Computed values

1. monoclinic Ca2S5O (space group C2, #5): Hartree-Fock volume 24.5 Å³/atom
2. monoclinic AuAgS (space group P2_1/m, #11), +2% biaxial strain in the (100) plane, other dimensions held: SevenNet-l3i5+D3(BJ) (machine-learned potential) energy relative to the unstrained cell 6.340 meV/atom, mean in-plane stress, positive in tension 2.186 GPa
3. monoclinic ScNa2AsS4 (space group P2/m, #10): r2SCAN+D3(BJ)-ATM hole mass (harmonic mean over directions) 0.444 m_e
4. MgCd2HgTe4 (space group P-42m): optB86b-vdW highest zone-centre vibration of the computed cell 245.7 cm⁻¹, energy of mixing from MgCd3Te4 and MgHg3Te4 in the P-43m structure 1.472 meV/atom
5. monoclinic CaSrP (space group P2/m, #10): rVV10 density of states within about 0.4 eV of the Fermi level 0.551 states/eV per atom, highest zone-centre vibration of the computed cell 277.0 cm⁻¹, energy of mixing from Sr2P and Ca2P in the R-3m structure 1.791 meV/atom
6. tetragonal NbYS4 (space group I4_1/a, #88): PBEsol mean electron effective mass 1.14 m_e
7. tetragonal ScLiK2I6 (space group I4/m, #87): r2SCAN+D3(BJ)-ATM (remark: doubtful) mean electron effective mass 2.14 m_e
8. monoclinic CaSrBa2C4O12 (space group Pm, #6): HSE06 highest zone-centre vibration of the computed cell 1568 cm⁻¹, energy of mixing from BaCaC2O6 and BaSrC2O6 in the P21/m structure 3.043 meV/atom
9. tetragonal ZnAuTi (space group P4mm, #99): PET-OMat-S (machine-learned potential) formation energy -0.29 eV/atom
10. cubic rubidium hexafluorotantalate(V) (space group Fm-3m, #225), +2% uniaxial strain along [111]: r2SCAN mean electronic relative permittivity 1.655, long-wavelength refractive index (mean over directions) 1.287, birefringence (extraordinary less ordinary index) 0.002
11. trigonal NiPb2F6 (space group P-3, #147): HSE06 (remark: doubtful: it includes the strain energy of another functional's geometry) formation energy -2.38 eV/atom
12. rhombohedral Mo3W4 (space group R3m, #160): HSE06 formation energy 0.00 eV/atom